DFT results

According to rev-vdW-DF2, COSe (R3m) (at p = 4 GPa) has an electron effective mass m* of 1.39 mₑ.
At the HSE06+D3 level, C₄H₁₀N₂O₂ (Pnma) (-0.8% biaxial strain parallel to (100)) shows an electron effective mass m* of 2.07 mₑ.
According to rev-vdW-DF2, AsNS2Cl6 (Immm) has an electron effective mass m* of 0.51 mₑ.
At the HSE06 level, SrBaKO₆At (F4̄3m) shows an electron effective mass m* of 0.51 mₑ.
According to r²SCAN, ZnPb₄Se₂Te₃ (I4mm) (remark: doubtful: the gap is so narrow that the bands may be inverted) has an electron effective mass m* of 0.18 mₑ.
At the r²SCAN level, Ag₃BrI₂ (Imm2) shows an electron effective mass m* of 0.21 mₑ.
According to mTASK, PbTeWO₆ (P3) has an electron effective mass m* of 1.15 mₑ.
At the r2SCAN+D3(BJ) level, the cesium zinc phosphide CsZnP (P6̄m2) (remark: doubtful) shows an electron effective mass m* of 0.37 mₑ.
At the HISS level, CAsF₅N₂OTe₂ (P2₁/c) shows an electron effective mass m* of 3.65 mₑ.
According to rev-vdW-DF2, GeF₄ (C2/c) has an electron effective mass m* of 0.75 mₑ.
According to rVV10, C₆H₉N₃S₂ (P2₁) has an electron effective mass m* of 1.92 mₑ.
According to PBEsol, Li₂RbBrCl₂ (Immm) (under uniaxial strain of -1.6% in the [010] direction) has an electron effective mass m* of 0.39 mₑ.
According to PBEsol, Al₅B₂P₂As₅ (R3m) (+2% biaxial strain parallel to (0001)) (remark: doubtful: the gap is so narrow that the bands may be inverted) has an electron effective mass m* of 0.26 mₑ.
According to MS-PBEl, MgAl2Se4 (Ama2) has an electron effective mass m* of 0.26 mₑ.
According to PBEsol, 2H-CuAlO2 (P63/mmc) (+1.5% biaxial strain in the (10-10) plane) has an electron effective mass m* of 0.64 mₑ.
At the r²SCAN level, BiSc₂SbO₈ (Cmmm) shows an electron effective mass m* of 0.31 mₑ.